[DFT (PBE)] RbLiTa2O6 [Amm2, #38]: ρ = 6.969 g cm⁻³, mean nearest-neighbor separation = 2.023 Å, a-axis lattice constant = 7.974 Å, cell parameter along the b axis = 5.677 Å, lattice parameter c = 5.793 Å, avg. NN distance at the Rb site (12 neighbors) = 2.897 Å
[PET-OMAD-S (machine-learned potential)] CaMg2As2 [P-3m1]: K_0 = 51 GPa